First-principles data

Calculations on AgCNSe (space group Pnnm) with HSE12 yield a computed E_gap of 3.47 eV. With SOGGA, we obtain for Cs4MgCdPb2 (space group C2/m) a computed E_gap of 0.21 eV. Calculations on hcp elemental iron (+3% uniaxial deformation along [11̄00], cell otherwise fixed) with HSEsol yield a computed E_gap of 0.00 eV. In experiments on unstrained Fe (Im-3m), the band gap is 0 eV (a metal, no gap). With evGW@r2SCAN, we obtain for CdPb₄S₅ (space group I4/mmm) (+1% [100] uniaxial strain) a computed E_gap of 1.27 eV. With r2SCANh, we obtain for germanium (space group C2/m) a computed E_gap of 0.77 eV. With B3PW91, we obtain for In₂GaAlN₄ (space group Amm2) (-0.5% [100] uniaxial strain) a computed E_gap of 2.18 eV. With PBEsol, we obtain for Hf4AlC2As (space group P-6m2) a computed E_gap of 0.00 eV. Calculations on CTe2 (space group Pbcn) with r2SCAN+D3(BJ) yield a computed E_gap of 0.99 eV. Calculations on CH₃F (space group P2₁/c) with HISS+SOC yield a computed E_gap of 9.93 eV. Calculations on Pt₂MoTeSe₅ (space group Cm) with PBEsol yield a computed E_gap of 0.00 eV. With r2SCAN, we obtain for RuWMoO₈ (space group Cm) (-0.75% isotropic strain within the (100) plane) a computed E_gap of 0.00 eV. Calculations on Zn2SnHfO6 (space group R3) with GW (G0W0@PBE) yield a computed E_gap of 4.31 eV.